Crystal  Space group  System  Theory  Remark  Result
Cl/Si(100)-(2×1) (1 ML, one Cl per dimer atom)  -  C atom (in CH3; bonded to 3 H, and to Si of the surface) of reacted GaMe3 (split into C2H6ClGa (with Cl from the slab, with no bond to the surface) and CH3 (on Si)), coverage 0.85 × 10¹⁴ cm⁻²  r²SCAN on r²SCAN+rVV10 geometries  other products may be lower  initial-state Bader charge of C (no core hole) -0.79 e; C Bader charge (core-hole state, incl. hole charge) -1.48 e; change in adsorbate Bader electron population from the ground state to the core-hole state (overestimates electron transfer) 0.31
bulk SiGe (F-43m) in which Ga substitutes for 6.25% of the Ge (N_Ga = 1.5×10²¹ cm⁻³)  -  ordered alloy phase, periodic dopants in the neutral charge state, undoped r2SCAN lattice vectors, spin-orbit effects omitted  LAK on r²SCAN geometries  the same calculation in HSE06 missed its lab check  calculated bandgap shift upon doping, measured between the host-like band edges -0.076 eV
Σ37 (750)[001] symmetric tilt grain boundary in bcc Ta  -  -  LAK + Landauer transport  the same calculation in r2SCAN missed its lab check  resistance–area product (RA) 0.582 fΩ m²; mean electron reflection probability 48.9 %; ballistic Landauer conductance per unit area 0.8403 ×10¹⁵ S/m²
AlN (wurtzite), In content 12.5% and Gd content 12.5% of cation sites  -  zero stress, one Al36In6Gd6N48 special quasirandom structure (SQS)  DFT-r2SCAN  the same calculation in r2SCAN+rVV10 missed its lab check  k_t² 7.2 %
NiAl  Pm-3m  free-standing 0.74 nm thick (111) film, 9 atomic layers, both faces Al-terminated  DFT-r2SCAN  -  density of states at the Fermi level 0.574 states/(eV atom)
Sc-doped wurtzite GaN with Sc on 16.7% of cation sites, confined to alternate (0001) planes  -  σ = 0, Ga40Sc8N48 cell, uniform +P → layered hexagonal → −P switching  DFT (LDA)  -  Ps along c (ΔP/2) 128.8 μC/cm2
N(CH3)2 adlayer/β-Mo2N(001) (Mo/N-terminated)  -  1.08 nm² of surface per periodic cell  RPBE//rev-vdW-DF2  not checked against measurements; at best metastable in rev-vdW-DF2; a forced packing, past saturation  mean formation energy per adsorbate at 7.4 per nm², referenced to CH4(g), NH3(g) and H2(g) 4.02 eV
gas-phase reaction Si(OEt)4 → Si(OH)(OEt)3 + C2H4  -  -  CCSD(T)//PBE0-D3(BJ)  not checked against measurements  ΔH^‡(298 K), single step 265.6 kJ mol⁻¹